PBE0-D3(BJ) predicts that gaseous TiEt3 has a permanent electric dipole moment of 1.60 D, an ε_HOMO of -4.95 eV, a calculated E_LUMO − E_HOMO of 3.99 eV, a zero-point vibrational energy (ZPVE) of 493.1 kJ mol⁻¹, an absolute entropy at 298 K (standard state) of 478 J/(mol K) and a strongest infrared absorption peak, harmonic wavenumber of 494 cm-1.
scalar-relativistic r2SCAN gives a two-atom system of uncharged B and Pd in free space (lowest-lying state found, taken as positive with the positive pole at Pd) an electric dipole moment at an internuclear distance of 0.125 Å of 0.47 D, an electric dipole moment at an internuclear distance of 0.15 Å of 0.46 D, an electric dipole moment at an internuclear distance of 0.2 Å of -1.09 D, an electric dipole moment at an internuclear distance of 0.25 Å of 0.35 D, an electric dipole moment at an internuclear distance of 0.3 Å of 0.04 D and an electric dipole moment at an internuclear distance of 0.35 Å of -0.57 D.
scalar-relativistic r2SCAN predicts that a two-atom system of uncharged F and Mn in free space (lowest-lying state found, taken as positive with the positive pole at Mn) has an electric dipole moment at an internuclear distance of 0.4 Å of 1.76 D, an electric dipole moment at an internuclear distance of 0.45 Å of 0.34 D, an electric dipole moment at an internuclear distance of 0.5 Å of -0.14 D, an electric dipole moment at an internuclear distance of 0.6 Å of -0.87 D, an electric dipole moment at an internuclear distance of 0.7 Å of -1.80 D and an electric dipole moment at an internuclear distance of 0.8 Å of -3.84 D.
ωB97X-D3(BJ) predicts that gaseous Nb(CH3)3Cl2 has a magnitude of the dipole moment of 0.05 D.
ωB97M-V without VV10//ωB97X-D3(BJ) predicts that gaseous NbBr5 (name: niobium pentabromide) has a permanent electric dipole moment of 0.01 D.
ωB97M-V without VV10//ωB97X-D3(BJ) predicts that gaseous Mo(CO)(N2) (name: carbonyl(dinitrogen)molybdenum) (remark: a ground state's spin is unsure) has a permanent electric dipole moment of 2.52 D.
ωB97X-D3(BJ) gives gaseous PtH(acac)2(OH) (acac: acetylacetonate) (remark: a species has a lower, rearranged form) a magnitude of the dipole moment of 4.44 D.
ωB97M-V without VV10//ωB97X-D3(BJ) predicts that gaseous Pt(OAc) (name: (acetato)platinum) has a permanent electric dipole moment of 0.56 D.